{"compound": "ReW8", "space_group": "I4/mmm, no. 139", "method": "GFN1-xTB (tight binding)", "lowest optical phonon at the zone centre (negative if imaginary) [cm⁻¹]": 75.59}
{"compound": "Be3Mg2Se4Te", "space_group": "Imm2, no. 44", "method": "hybrid DFT (HSE06)", "density [g/cm³]": 4.006, "mean distance to the nearest neighbour [Å]": 2.372, "lattice constant a [Å]": 3.866, "lattice constant b [Å]": 3.895, "lattice constant c [Å]": 28.58, "mean distance from the Be site to its 4 nearest neighbours [Å]": 2.310}
{"compound": "GaInCu2Se4", "space_group": "I-4, no. 82", "method": "DD-RSH-CAM", "calculated band gap [eV]": 2.54}
{"compound": "Cu3Ag", "space_group": "C2/m, no. 12", "system": "+1.2% (001) biaxial strain", "method": "DFT (r2SCAN)", "lattice constant a [Å]": 8.808, "lattice constant b [Å]": 2.705, "lattice constant c [Å]": 4.509, "density [g/cm³]": 9.459, "mean distance to the nearest neighbour [Å]": 2.567, "shortest distance from Ag to its first shell of neighbours [Å]": 2.629}
{"compound": "Mo3NbSSe7", "space_group": "P3m1, no. 156", "system": "-0.8% (0001) biaxial strain", "method": "r²SCAN+rVV10", "volume [Å³ per atom]": 20.4}
{"compound": "RhKSe2", "space_group": "R-3m, no. 166", "system": "+1% strain applied along the [0001] axis", "method": "DFT (PBEsol)", "hole mass (harmonic mean over directions) [m_e]": 1.154, "energy relative to the unstrained cell [meV/atom]": 0.310, "uniaxial stress, positive in tension [GPa]": 0.518}
{"compound": "Mo4Al2Nb3", "space_group": "P-3m1, no. 164", "method": "MACE-MPA-0 (machine-learned potential)", "volume [Å³ per atom]": 16.3}
{"compound": "YIrAl6", "space_group": "P4/mmm", "method": "DFT (r2SCAN)", "formation energy [eV per atom]": -0.55}
{"compound": "β-tridymite silicon dioxide", "observed": "a = 5, c = 8.26 Å (α-tridymite (hexagonal), high-temperature hexagonal form), density = 2.2 g/cm³ (high tridymite, high-temperature form)", "method": "hybrid DFT (HSE06)", "lattice constant a [Å]": 5.231, "lattice constant c [Å]": 8.537, "density [g/cm³]": 1.973, "mean distance to the nearest neighbour [Å]": 1.601, "shortest distance from Si to its first shell of neighbours [Å]": 1.601, "longest distance from Si to its first shell of neighbours [Å]": 1.601}
{"compound": "CsZnF3", "space_group": "Pm-3m", "method": "hybrid DFT (HSE06)", "formation energy [eV per atom]": -2.61}
{"compound": "Cd3V", "space_group": "Pm-3m, no. 221", "system": "-1.5% strain applied along the [110] axis", "method": "SCAN", "remark": "not the ground state", "density of states within about 0.2 eV of the Fermi level [states/eV per atom]": 0.641, "mean Fermi velocity [10⁵ m/s]": 4.859, "spin polarisation near the Fermi level [%]": 25.60, "largest spin moment on one atom [μB]": 2.721}
{"compound": "Ca2MoO5", "space_group": "C2", "system": "-0.75% biaxial strain in the (001) plane", "method": "hybrid DFT (HSE06)", "calculated band gap [eV]": 4.54}